Simulation summary

Task: estimate the r2SCAN meta-GGA result for HfSnO4 (I41/a, #88) (remark: doubtful: the cell and its end members may not have kept one structure).
Answer: ΔH_mix relative to HfO2 (P42/nmc) and SnO2 (P42/nmc) -25.67 meV/atom